Computed values

We ran r²SCAN on the (100) facet of VMoRu [P4/nmm, tetragonal] (thickness t = 4.5 Å) (remark: doubtful) and found that its vacuum work function is 3.9 eV. We ran DFT-LDA on the (010) facet of BaHOBr [Pnma, orthorhombic] (thickness t = 10.8 Å) (remark: doubtful: it includes the strain energy of another functional's geometry) and found that its γ_surf is 0.4 J/m2. When a neutral F interstitial in RbNaPtF6 [P312] (27-atom cell, from the pure elements) is calculated with DFT-LDA (remark: doubtful: it includes the strain energy of another functional's geometry), the formation enthalpy is -0.3 eV. We ran vdW-DF3-opt2 on the (110) facet of Y₂RuNi [Fm3̄m, cubic] (thickness t = 9.5 Å) and found that its vacuum work function is 3.7 eV.